compound & space group & system & theory & E_vac − E_CBM [eV] \\
\hline
Cs2Cr(SO4)2·6H2O & P21/c & (10-2) surface, ending in 2 H over O, from the bulk band edges & r2SCAN+U & 0.96 \\
LiBiF4 & I41/a & (001) surface, ending in 2 F over LiBi, from the bulk band edges & r2SCAN & 2.99 \\
(112) kesterite CZGeS surface & I-4 & terminated by 3 S (out of 4 S) over Cu2ZnGe, from the bulk band edges & HSE06 & 4.47 \\
(011) AgMnSnS4 surface & Imma & terminated by a half-occupied layer of Sn over Ag, from the bulk band edges & r2SCAN & 5.17 \\
(111) UH8C14O6 surface & C2/m & terminated by O over H, from the bulk band edges & HSE06 & 4.21 \\
(001) La3SbO7 surface & Cmcm & terminated by La2O3 over 2 O, from the bulk band edges & HSE06 & 0.30 \\
(0001) Mg3Nb6O11 surface & P-3m1 & terminated by Mg over Mg and 3 O, from the bulk band edges & r2SCAN & 3.09 \\
(010) Cd4Te3Se surface & Pmm2 & terminated by CdTe over CdTe and CdTe, from the bulk band edges & HSE06 & 4.35 \\